Calculated properties

B substituted at the Mo position in non-crystalline MoN, mean over sites by r2SCAN meta-GGA (remark: not checked against measurements; a learned potential made the glass; other atoms move most in some hops; only 1 site gave a value; sites were chosen for an easy hop of the host's atom) -> relative activation energy for vacancy hopping vs Mo (barrier difference less binding) -0.16 eV